## GaBP2 (P-4m2), at 4 GPa
r2SCAN results
computed band gap: 0.59 eV

## Nb4W (P-1)
r2SCAN results
computed band gap: 0.00 eV

## ScGaN2 (P3m1), -4.5% uniaxial strain along [1-100]
DD-r2SCANH results
computed band gap: 3.60 eV

## Mg4STe3 (Amm2)
r2SCAN+rVV10 results
computed band gap: 2.15 eV

## LaCuGa (C2/m)
HSE06 results
computed band gap: 0.00 eV

## Li2MgZnSb2 (P-4m2)
BLYP results
computed band gap: 0.60 eV

## potassium tantalum oxide (Pm-3m), +1.5% uniaxial strain along [110], other dimensions held
LDA results
computed band gap: 1.94 eV
measured: unstrained KTaO3 (perovskite, Pm-3m): band gap 3.5 eV

## Cd2SSe (I41/amd), +0.75% biaxial strain in the (001) plane
r2SCAN results
computed band gap: 0.23 eV

## cobalt digermanide (Cmce), +1.5% biaxial strain in the (001) plane, other dimensions held
r2SCAN results
computed band gap: 0.00 eV
measured: unstrained CoGe2 (phase not stated): band gap 0 eV (metallic, no gap)

## BiSbSe3 (R3m), at 3 GPa
Hartree-Fock results
computed band gap: 4.74 eV

## In2ZrF6 (C2/m), -2% uniaxial strain along [100]
r2SCAN+SOC results
computed band gap: 2.89 eV

## PtN2O2 (R-3m), +4.5% biaxial strain in the (0001) plane
LAK results
computed band gap: 1.51 eV

## Mg4GeSe3S2 (Cm)
TASK results
computed band gap: 1.49 eV

## NiPt4Al5 (P4/mmm)
HSE06 results
computed band gap: 0.00 eV

## Mg2GaBiO6 (R3), -3% biaxial strain in the (10-10) plane
PBEsol0 results
computed band gap: 3.88 eV

## Pb2MgSSe2 (Imm2)
M11 results
computed band gap: 5.26 eV